Simulation summary

## ScMn6Sn6 (space group P6/mmm, no. 191)
PBE results
formation energy: -0.09 eV per atom

## Sr4MnO5 (space group I4/m, no. 87)
r2SCAN+U results
formation energy: -2.76 eV per atom